Task: estimate the r2SCAN result for a Mg–B defect pair (Mg_Al–B_Al) in wurtzite AlN (charge -1, C1 symmetry).
Answer: smallest bond length r(B–N) at the defect centre 1.586 Å and total spin magnetic moment 0 Bohr magnetons